Simulation summary

crystal	space group	system	method	remark	result
BaCuO4	No. 2	-	HSE12s	doubtful	orientationally averaged effective hole mass (harmonic average) 3.696 m₀
Ta3VCu2	Amm2	-	DFT (r2SCAN)	-	theoretical band gap 0.00 eV
(110) K2NaRhF6 surface	No. 225	slab thickness = 8.9 Å	hybrid DFT (HSE06)	-	theoretical minimum direct band gap 4.070 eV
GeTe2 (germanium ditelluride)	No. 15	-	AM05	-	average DOS within approximately ±0.2 eV of the Fermi level 0.113 states/eV per atom
D019 Fe3Ge	P63/mmc	-	DFT (PBEsol)	-	ΔE_f -0.13 eV atom⁻¹
(11-20) Pt4Cu3Al3 surface	No. 156	slab thickness = 4.2 Å	DFT (r2SCAN)	-	average nearest-neighbor distance ⟨d_NN⟩ 2.455 Å; distance between the top and bottom atomic planes of the slab 2.390 Å; minimum atomic pair distance r_min 2.404 Å
(010) SrAuBiSe3 surface	No. 11	slab thickness = 12.2 Å	HISS	-	IP 6.01 eV
HSbS2	No. 2	neutral antimony-site vacancy, 32-atom simulation cell	r²SCAN+D3(BJ)	-	largest displacement of a host atom 1.172 Å
Ge6C	No. 12	phosphorus at the germanium position (site 5 of 6), 1/24 substitution	hybrid DFT (HSE06)	-	average DOS within approximately ±0.4 eV of the Fermi level 0.084 states/eV per atom
Ti6VCrMn8	No. 139	-	DFT (r2SCAN)	-	polycrystalline shear wave velocity 3.562 km s⁻¹; θ_D^el 511.4 K
HfNbZn2	No. 123	-	r²SCAN+SOC	-	average DOS within approximately ±0.4 eV of the Fermi level 0.564 states/eV per atom
(10-11) CaMg2P2O8 surface	No. 147	slab thickness = 7.7 Å	DFT (PBEsol)	-	IP 6.59 eV
Sn2SSe3	No. 8	two-dimensional structure, 1-layer slab	G0W0+BSE	-	lowest direct exciton binding energy 0.665 eV
Hf2TiSe4Te2	No. 12	yttrium at the hafnium position, 1/6 substitution	rev-vdW-DF2	-	average DOS within approximately ±0.4 eV of the Fermi level 0.287 states/eV per atom
La8Rh5Ag	No. 82	-	DFT (r2SCAN)	-	average DOS within approximately ±0.4 eV of the Fermi level 0.605 states/eV per atom
Mg3ZrIr4	No. 123	neutral zirconium-site vacancy, 32-atom simulation cell	r²SCAN+SOC	-	average DOS within approximately ±0.4 eV of the Fermi level 0.580 states/eV per atom